Computed values

LiSmTe2 (R-3m)
functional: PBEsol+SOC
electronic density of states near the Fermi level (within about 0.4 eV): 1.915 states/eV per atom
maximum spin magnetic moment on a single atom: 5.256 μB
magnitude of the largest atomic orbital magnetic moment: 2.032 μB

Ca2ZnCdP2 (Cm), 1 + 1 superlattice
functional: BLYP+D3(BJ)
V/N: 22 Å^3/atom